Simulation summary

Q: What does rev-vdW-DF2 give for SiHCl3 adsorbed on Si-terminated NiSi2(111) with 15.6 × 10¹⁴ atoms/cm² of predeposited Si (1.15 nm² cell)?
A: The adsorbate Cl–Si bond length is 2.05 angstrom and the adsorbate Si–H bond length is 1.48 angstrom.